First-principles data

1. an isolated pair of neutral Ge and Rh atoms, lowest electronic state found, the interaction energy over the bare nuclei's repulsion: scalar-relativistic r2SCAN (remark: not checked against measurements) screening function χ at an internuclear separation of 0.7 Å 0.0220, screening function χ at an internuclear separation of 0.8 Å 0.0153, screening function χ at an internuclear separation of 0.9 Å 0.0108, screening function χ at an internuclear separation of 1 Å 0.00754, screening function χ at an internuclear separation of 1.1 Å 0.00517, screening function χ at an internuclear separation of 1.2 Å 0.00342
2. Ga<sub>2</sub>O<sub>3</sub> (amorphous), Ga atom (neighbours O at 1.85, 1.95, 1.97 and 2.01 Å; nearest metal Ga at 2.88 Å; 1.67 Å from the defect) with the most spin in its sphere at an O vacancy (charge +1; the missing O was bonded to 3 Ga; nearest metals Ga at 1.7 Å, Ga at 1.9 Å, Ga at 2.5 Å, Ga at 3.0 Å and Ga at 3.5 Å): DFT-r2SCAN (remark: not checked against measurements; a learned potential made the glass; this method's Ga and In couplings were 30 to 70% too small in two measured radicals; the isotropic part lacks core polarization; this form is never the stable one in HSE06) A<sub>iso</sub>(⁶⁹Ga) 1386 MHz, ⁶⁹Ga principal hyperfine coupling (smallest in magnitude) 1331 MHz, ⁶⁹Ga hyperfine principal value (intermediate in magnitude) 1333 MHz, ⁶⁹Ga hyperfine tensor eigenvalue of greatest magnitude 1495 MHz
3. gaseous [(CuI)2]⁻, doublet, rearranged, anion of: copper monoiodide dimer: ωB97X-D3(BJ) lowest integrated spin density on a single I atom (Hirshfeld partitioning) 0.02, highest Hirshfeld-partitioned spin population at a single I center 0.11
4. layered hexagonal GaN, held flat, clamped to the wurtzite phase's (0001) plane at +3% biaxial strain: r2SCAN+rVV10 volume per cation 22.14 Å³, c/a 1.459, mean biaxial stress (tension positive) -3.8 GPa
5. Nb in Im-3m, Si on Nb's site at the coherent twin boundary on (112), after sliding sideways from the ideal structure: RPBE on r2SCAN geometries (remark: not checked against measurements; the reference site may not be converged) ΔE<sub>seg</sub> (site adjacent to the fault plane, nearest position, negative = segregation favored) -0.145 eV
6. the gas-phase reaction GaCl2(NHiPr) → GaCl2 + NHiPr: ωB97M-V//PBE0-D3(BJ) (remark: not checked against measurements) enthalpy of bond dissociation at 298 K 336.4 kJ mol⁻¹, Gibbs free energy of reaction at 298 K and 1 bar 280 kJ mol⁻¹, Gibbs free energy of reaction at 500 K and 1 bar 239 kJ mol⁻¹, Gibbs free energy of reaction at 700 K and 1 bar 198 kJ mol⁻¹
7. adlayer of acac on Si-terminated CoSi2(111), 1.49 nm² cell, acac: acetylacetonate: rev-vdW-DF2 (remark: not checked against measurements; the surface itself rearranges; a forced packing, past saturation) adlayer formation energy per adsorbate at 6.1 nm⁻², from CH<sub>4</sub>(g), H<sub>2</sub>O(g) and H<sub>2</sub>(g) 5.86 eV
8. amorphous In-Ga oxide (In:Ga = 1:2), In atom (bonded to 5 O; 2.75 Å from the defect) at interstitial H (charge -1; as H on metal; nearest metals Ga at 1.5 Å, Ga at 2.1 Å, In at 2.8 Å, Ga at 2.8 Å and In at 2.9 Å): DFT-r2SCAN (remark: not checked against measurements; a learned potential made the glass; usually not the lowest form at this charge; without the cell's charged background, about 0.2 eV higher per unit of positive charge; with the core hole its sign may differ) In 1s XPS binding energy shift (initial-state approximation) referenced to the mean of all In sites in the defect-free film -0.08 eV, change in the atom's initial-state In 1s binding energy on introducing the defect -0.07 eV
9. diarsenic triselenide in C2/m, no. 12, Al<sub>i</sub>: DD-RSH-CAM (remark: a lower state may be missing; a charge may not be stable; this method missed its lab check) (3+/1+) transition level above the valence band 0.20 eV, (3+/1+) transition level below the conduction band 0.74 eV
10. amorphous mixed oxide of indium, gallium and zinc in the atomic proportions 1:1:2, O atom (bonded to 1 In and 2 Ga; 2.88 Å from the defect) at an O vacancy (charge +2; the missing O was bonded to 2 Ga and 1 Zn; nearest metals Zn at 1.9 Å, Ga at 2.2 Å, Zn at 2.5 Å, Zn at 2.6 Å and Ga at 2.9 Å): DFT-r2SCAN (remark: not checked against measurements; a learned potential made the glass; includes a lasting rearrangement of the glass; without the cell's charged background, about 0.2 eV higher per unit of positive charge; with the core hole its sign may differ) O 1s XPS binding energy shift (initial-state approximation) referenced to the mean of all O sites in the defect-free film 0.08 eV, change in the atom's initial-state O 1s binding energy on introducing the defect 0.37 eV
11. InGaZnO<sub>4</sub> (amorphous), O atom (bonded to 2 In, 1 Ga and 1 Zn; 3.39 Å from the defect) at interstitial H (charge -1; as a hydroxyl; nearest metals Zn at 2.6 Å, Ga at 2.7 Å, In at 2.7 Å, Zn at 2.8 Å and Ga at 2.8 Å): DFT-r2SCAN (remark: such values missed their lab check; a learned potential made the glass; metals trap two of the electrons, and in HSE06 such forms are almost never as stable as charge +1) C_Q (e²qQ/h) of ¹⁷O -2.71 MHz, quadrupolar asymmetry 0.44
12. gaseous RuFCl2, name: dichlorofluororuthenium: ωB97M-V without VV10//ωB97X-D3(BJ) (remark: not checked against measurements) mean static electronic polarizability volume α′ 10.3 Å³